Q: What does PET-MAD-S 1.6 (machine-learned potential) give for Pt3AuSb8 (space group R-3)?
A: The lowest Γ-point phonon frequency excluding acoustic modes (imaginary reported as negative) is 60.14 cm^-1.

Q: What does r²SCAN give for rorisite (CaFCl) (+2.4% biaxial strain in the (001) plane)?
A: The lowest Γ-point phonon frequency excluding acoustic modes (imaginary reported as negative) is 127.7 cm^-1.

Q: What does SevenNet-l3i5 (machine-learned potential) give for Ta2Ni2AlIn (space group P-4m2)?
A: The lowest Γ-point phonon frequency excluding acoustic modes (imaginary reported as negative) is 75.51 cm^-1.

Q: What does MACE-MPA-0 (machine-learned potential) give for ReMn2Ga (space group Fm-3m)?
A: The lowest Γ-point phonon frequency excluding acoustic modes (imaginary reported as negative) is 163.0 cm^-1.

Q: What does PET-OMat-S (machine-learned potential) give for AuCuPdSn (space group Ama2)?
A: The lowest Γ-point phonon frequency excluding acoustic modes (imaginary reported as negative) is 41.20 cm^-1.

Q: What does PET-OMat-S (machine-learned potential) give for Pt5Li (space group P4/mmm)?
A: The lowest Γ-point phonon frequency excluding acoustic modes (imaginary reported as negative) is 41.47 cm^-1.

Q: What does PET-OMAD-S (machine-learned potential) give for Mg2Zn4Se5Te (space group Cm)?
A: The lowest Γ-point phonon frequency excluding acoustic modes (imaginary reported as negative) is 39.93 cm^-1.

Task: estimate the r²SCAN result for CsRbPtCl4Br2 (space group I-4m2).
Answer: lowest Γ-point phonon frequency excluding acoustic modes (imaginary reported as negative) 38.43 cm^-1

Q: What does SevenNet-l3i5 (machine-learned potential) give for TiNiFe2Ir2Al2 (space group P-4m2) (remark: not the ground state)?
A: The lowest Γ-point phonon frequency excluding acoustic modes (imaginary reported as negative) is 84.60 cm^-1.

Task: estimate the r²SCAN result for cubic cesium lead chloride.
Answer: lowest Γ-point phonon frequency excluding acoustic modes (imaginary reported as negative) 14.32 cm^-1

Q: What does r2SCAN+D3(BJ) give for C4H21NO6 (space group P2_1/m)?
A: The lowest Γ-point phonon frequency excluding acoustic modes (imaginary reported as negative) is 47.49 cm^-1.

Q: What does PET-OMAD-S (machine-learned potential) give for SrCu2S2 (space group I4/mmm)?
A: The lowest Γ-point phonon frequency excluding acoustic modes (imaginary reported as negative) is 90.83 cm^-1.

Task: estimate the MACE-MPA-0 (machine-learned potential) result for Li2NbO3 (space group Immm).
Answer: lowest Γ-point phonon frequency excluding acoustic modes (imaginary reported as negative) 145.8 cm^-1

Q: What does rVV10 give for phenanthrene (C14H10)?
A: The lowest Γ-point phonon frequency excluding acoustic modes (imaginary reported as negative) is 36.14 cm^-1.

Q: What does GGA-PBEsol give for KInTe (space group Cmcm)?
A: The lowest Γ-point phonon frequency excluding acoustic modes (imaginary reported as negative) is 42.33 cm^-1.

Task: estimate the GGA-PBEsol result for hexagonal La2O3 (space group P-3m1) (-2% uniaxial strain along [11-20]).
Answer: lowest Γ-point phonon frequency excluding acoustic modes (imaginary reported as negative) 103.1 cm^-1, average electronic part of the relative permittivity 4.865 and orientationally averaged refractive index in the long-wavelength limit 2.206
When unstrained La2O3 (P-3m1) is measured, the electronic permittivity is 4 (from refractive index squared) and the refractive index is 1.89 (at 2000 nm).

Q: What does PET-MAD-S 1.6 (machine-learned potential) give for MgHg2WN4 (space group I-42m)?
A: The lowest Γ-point phonon frequency excluding acoustic modes (imaginary reported as negative) is 49.52 cm^-1.

Q: What does GGA-PBEsol give for CoAl5 (space group P4/mmm)?
A: The lowest Γ-point phonon frequency excluding acoustic modes (imaginary reported as negative) is 76.11 cm^-1.

Task: estimate the PET-OMat-S (machine-learned potential) result for FeB2 (space group P6/mmm).
Answer: lowest Γ-point phonon frequency excluding acoustic modes (imaginary reported as negative) 181.7 cm^-1

Task: estimate the MACE-MPA-0 (machine-learned potential) result for Ti2Mn3Au (space group P6_3/mmc).
Answer: lowest Γ-point phonon frequency excluding acoustic modes (imaginary reported as negative) 70.69 cm^-1

Q: What does GGA-PBEsol give for AgReO4 (silver perrhenate) (space group I4_1cd)?
A: The lowest Γ-point phonon frequency excluding acoustic modes (imaginary reported as negative) is 20.10 cm^-1, the average electronic part of the relative permittivity is 4.036, the orientationally averaged refractive index in the long-wavelength limit is 2.009 and the refractive index difference ne − no is 0.109.

Task: estimate the PET-OMat-S (machine-learned potential) result for NbCo4Ge6 (space group I-42m).
Answer: lowest Γ-point phonon frequency excluding acoustic modes (imaginary reported as negative) 41.25 cm^-1

Q: What does PET-MAD-S 1.6 (machine-learned potential) give for Ba3MoSe6 (space group C2/m) (remark: doubtful: it relaxed to a cell whose proportions differ from the given one's by over 8%)?
A: The lowest Γ-point phonon frequency excluding acoustic modes (imaginary reported as negative) is -125.5 cm^-1.

Task: estimate the HSE06+D3 result for CS2 (carbon disulfide) (space group P4_2/mnm) (at 1 GPa).
Answer: lowest Γ-point phonon frequency excluding acoustic modes (imaginary reported as negative) 53.38 cm^-1

Q: What does GGA-PBEsol give for Zr4N2O5 (space group I4cm) (-1% biaxial strain in the (110) plane)?
A: The lowest Γ-point phonon frequency excluding acoustic modes (imaginary reported as negative) is 133.8 cm^-1, the average electronic part of the relative permittivity is 6.582 and the orientationally averaged refractive index in the long-wavelength limit is 2.566.

Q: What does GGA-PBEsol give for Ru2Sn3Pb (space group Fmm2)?
A: The lowest Γ-point phonon frequency excluding acoustic modes (imaginary reported as negative) is 70.22 cm^-1.

Task: estimate the PET-OMat-S (machine-learned potential) result for InGa6P4Sb3 (space group Cm).
Answer: lowest Γ-point phonon frequency excluding acoustic modes (imaginary reported as negative) 39.70 cm^-1

Q: What does GGA-PBEsol give for TaRh3Co3Al (space group Amm2)?
A: The lowest Γ-point phonon frequency excluding acoustic modes (imaginary reported as negative) is 92.77 cm^-1.

Task: estimate the MACE-MPA-0 (machine-learned potential) result for SrPt2SiGe (space group I4mm).
Answer: lowest Γ-point phonon frequency excluding acoustic modes (imaginary reported as negative) 25.02 cm^-1

Q: What does rVV10 give for Pb2GeBr6 (space group R-3m)?
A: The lowest Γ-point phonon frequency excluding acoustic modes (imaginary reported as negative) is -29.57 cm^-1.

Q: What does GGA-PBEsol give for AuAg2Bi4 (space group C2/m)?
A: The lowest Γ-point phonon frequency excluding acoustic modes (imaginary reported as negative) is 34.54 cm^-1.

Task: estimate the HSE result for Mg6Pt2Ag (space group P-3m1).
Answer: lowest Γ-point phonon frequency excluding acoustic modes (imaginary reported as negative) 37.20 cm^-1